Calculated properties

The reaction O-H* + Ru(cymene)(chd) → O-Ru(chd)(cymene·H)* (Ru(cymene)(chd) = (1,3-cyclohexadiene)(p-cymene)ruthenium) on Cu2O(100) with 5.6×10¹⁴ cm⁻² bridging OH (copper native oxide model) (lateral cell area: 1.43 nm²) was studied in HSE06-D3(BJ)//r²SCAN+rVV10 (remark: not checked against measurements), where its reaction energy from the separated reactants to the adsorbed products equals 0.26 eV.
Within dielectric-dependent range-separated hybrid r²SCAN, 4% biaxially tensile-strained free-standing ML 2H-MoS2 containing one O_S defect is found to have a stable charge state at midgap Fermi level of 0.00 e and a one and only stable charge state of 0.00 e.
a single gas-phase pair of neutral Ca and Co atoms (lowest-energy state found, with respect to the isolated atoms) was studied in scalar-relativistic PBE0 (remark: not checked against measurements), where its E_int at R = 1.8 Å equals 0.770 eV and its E_int at R = 2 Å equals 0.167 eV.
Within r²SCAN+rVV10, wurtzite AlN with 4.17% B on the cation sublattice ((0001) thin film under -3% biaxial strain, one quasirandom Al46B2N48 supercell) (remark: not checked against measurements) is found to have a stiffened longitudinal acoustic velocity along c of 11.93 km s⁻¹.
Within r²SCAN with semicore states, an O atom (bonded to 2 In and 1 Ga at 1.81 to 2.15 Å) in amorphous oxide with a metal composition of In:Ga:Zn = 3:2:1 (pristine, quenched model 2) (remark: such values missed their lab check; a learned potential made the glass) is found to have a C_Q (e²qQ/h) of ¹⁷O of 4.15 MHz.
Within DFT-r2SCAN, Mn diffusion in the Σ9 symmetric tilt grain boundary of fcc Cu with (221) boundary plane and [1-10] tilt axis (remark: this method missed its lab check) is found to have a diffusion barrier of the Mn_CuV_Cu pair along [1-10] of 0.67 eV and a diffusion barrier of the Mn_CuV_Cu pair along [11-4] of 0.94 eV.
Within transition-state theory on r²SCAN-D4//PBE0-D3(BJ), the gas-phase reaction Mg(Me-amd)2 + H2O → Mg(OH)(Me-amd) + HMe-amd (Me-amd: N,N'-dimethylacetamidinato) (remark: not checked against measurements; the saddle lies below the separated products; the reactants first form a complex; the barrier from the reactants' complex may be much higher) is found to have a log10 k_eff (s⁻¹) per molecule at 100 Pa co-reactant pressure and 200 °C of 3.7, a log10 k_eff (s⁻¹) per molecule at 100 Pa co-reactant pressure and 300 °C of 4.7 and a log10 k_eff (s⁻¹) per molecule at 100 Pa co-reactant pressure and 400 °C of 5.4.
Within PBEsol on r²SCAN+rVV10 geometries, a rock-salt MgO supercell with 1 of its 16 Mg atoms replaced by Be ((111) epitaxial film at a biaxial misfit strain of 0%, R3m phase, pseudocubic axes chosen so that a ≤ b ≤ c) (remark: this method missed its lab check) is found to have a clamped-ion permittivity ε∞,a of 3.18, an ε∞ (E ∥ b) of 3.18 and a cc component of the high-frequency dielectric tensor ε∞ of 3.18.
the gas-phase ion-pair formation e⁻ + GaF2(OH) → GaF2⁺ + OH⁻ + e⁻ was studied in B2GP-PLYP-D3(BJ)//ωB97X-D3(BJ) (remark: not checked against measurements), where its Eth (thermochemical, 0 K) equals 11.74 eV.
A pair made of a H interstitial defect and a Fe interstitial defect in diamond cubic silicon (charge +2, spin 3/2, about Cs symmetry, nucleus: Si with 4 Si at 2.35 to 2.41 Å and 1 Fe at 2.77 Å, 2.77 Å from the atom with the most spin, mean of 2 alike) was studied in DD-PBE0 on HSE06 geometries (remark: the isotropic part lacks core polarization), where its isotropic hyperfine constant a(²⁹Si) equals -5.02 MHz and its axial spin-dipolar term b of the ²⁹Si A-tensor (A∥ = a_iso + 2b) equals -0.58 MHz.
Within ωB97M-V//ωB97X-D3(BJ), the gas-phase dissociation Ge(NMe2) → Ge + NMe2 (remark: not checked against measurements; an atom's spin-orbit lowering may be too small) is found to have a bond strength (BDE, 0 K) of 3.13 eV.
Within LAK on r²SCAN geometries, a Zn atom (bonded to 4 O; 3.04 Å from the defect) at interstitial H (charge -1; as a hydroxyl; nearest metals Ga at 2.4 Å, In at 2.6 Å, In at 2.8 Å, Ga at 2.8 Å and In at 2.8 Å) in InGaZnO4 in a low-density amorphous state at 5.53 g/cm³ (remark: such values missed their lab check; a learned potential made the glass; the structure isn't a minimum in HSE06; metals trap two of the electrons, and in HSE06 such forms are almost never as stable as charge +1; includes a lasting rearrangement of the glass) is found to have a nuclear quadrupole coupling constant C_Q of ⁶⁷Zn of -22.0 MHz.
Within PBEsol + defect scattering theory, substitutional Si on the Al site in Al3Zr (zirconium trialuminide) in #139 (Al on 4e sites, Al3Zr prototype (D0_23)) (remark: not checked against measurements) is found to have a direction-averaged residual resistivity per atomic percent in the dilute limit of 3.33 μΩ cm per at.%.
Within optB88-vdW//rev-vdW-DF2, Mo(110): cyclo[CH2CH2CH2CH2CH2CH2]* → cyclo[CH2CH2CH2CH2CH2CH]* + H* (remark: not checked against measurements) is found to have a ΔE_rxn (species adsorbed separately) of -0.24 eV.
the gas-phase dissociative ionization e⁻ + Nb(NMe2) → Nb + NMe2⁺ + 2 e⁻ was studied in B2GP-PLYP-D3(BJ)//ωB97X-D3(BJ) (remark: not checked against measurements; a ground state's spin is unsure; the ion is taken intact, though it has a lower isomer), where its Eth (thermochemical, 0 K) equals 12.39 eV.
Within r²SCAN+rVV10//rev-vdW-DF2, MoSi2(s) formation via Mo(C6H6)2(g) + 4 Si2Cl6(g) → MoSi2(s) + 2 C6H6(g) + 6 SiCl4(g) (remark: this method missed its lab check, putting depositions too far uphill) is found to have an E_elec(products) − E_elec(reactants) of -3.59 eV, a Gibbs free energy of reaction at 200 °C and 1 bar partial pressure of each gas of -5.38 eV, a Gibbs free energy of reaction at 300 °C and 1 bar partial pressure of each gas of -5.72 eV and a Gibbs free energy of reaction at 400 °C and 1 bar partial pressure of each gas of -6.05 eV.
the gas-phase ligand-exchange reaction HfCl4 + AlH(CH3)2 → HfHCl3 + Al(CH3)2Cl was studied in ωB97X-D3(BJ), where its reacting Hf-Cl bond length in reactant 1 equals 2.31 Å, its Mayer bond index for the Hf-Cl bond that reacts in the first reactant equals 1.17, its Hirshfeld stockholder charge of the first reactant's hafnium atom equals 0.66 e, its bond distance d(Al–H) (reactant 2, reacting bond) equals 1.59 Å, its Mayer bond index for the Al-H bond that reacts in the second reactant equals 0.94 and its Hirshfeld charge on Al in the second reactant equals 0.55 e.
PH3/h-BN (freestanding monolayer) (molecular adsorption, coverage 0.74 nm⁻²) was studied in r²SCAN+rVV10, where its q_ads (Bader, net) equals 0.00 e and its adsorption-induced vacuum level shift equals -0.02 eV.
Within PBE0-D3(BJ)//ωB97X-D3(BJ), the gas-phase dissociative electron attachment e⁻ + SiHMe(OEt)2 → SiHMe(OEt)⁻ + OEt (remark: not checked against measurements; a structure keeps a stray imaginary mode) is found to have an Eth (thermochemical, 0 K) of 3.84 eV.
a Pbcn HfO2 (001) slab in vacuum (6 cation layers) (H2O adsorbed on both surfaces at 2 per 28 Å² each, indexed to lattice parameters 4.9, 5.7 and 5.2 Å) was studied in one-shot HSE06 on r²SCAN+rVV10 orbitals and geometries (remark: not checked against measurements; sensitive to the arrangement of H; the k-mesh can miss a band edge), where its E_vac − E_CBM(bulk) averaged over both faces equals 1.27 eV.
Within HSE06+rVV10 on r²SCAN+rVV10 geometries, single Cr atom on S-deficient freestanding monolayer 1T-PtS2, one S atom removed from the top surface (remark: the same calculation in r2SCAN+rVV10 missed its lab check; a lower state that displaces an atom of the sheet isn't counted) is found to have a −ΔE_ads at the most stable site, relative to the free atom of 3.23 eV and a most favourable site energy, adatom on the perfect sheet taken as zero of -1.56 eV.
Within DFT-r2SCAN, the Σ29 (423)[11-2] symmetric tilt grain boundary in CsCl-type NiAl is found to have a largest interstitial void radius, measured to the nearest nucleus of 1.96 Å.
The etch step (*Ge)3GeH + HCl(g) → (*Ge)3GeCl + H2(g) (HCl replacing H) on Ge(111) with a single hydrogen atom chemisorbed on each first-layer germanium atom (periodic slab with a lateral area of 1.25 nm²) was studied in transition-state theory on r²SCAN+rVV10 (remark: this method missed its lab check on barriers), where its decadic logarithm of the barrier-crossing frequency per vacant site in s⁻¹ from the gas at 1 Torr and 25 °C equals -13.9, its decadic logarithm of the barrier-crossing frequency per vacant site in s⁻¹ from the gas at 1 Torr and 250 °C equals -6.2, its decadic logarithm of the barrier-crossing frequency per vacant site in s⁻¹ from the gas at 1 Torr and 600 °C equals -2.0 and its log10 of the rate constant in s⁻¹ for reaction from the adsorbed state at 25 °C equals -6.9.
Within DFT-PBEsol, L12 Cu3Au in Pm-3m (remark: not checked against measurements) is found to have a squared Drude plasma energy of 52.2 eV².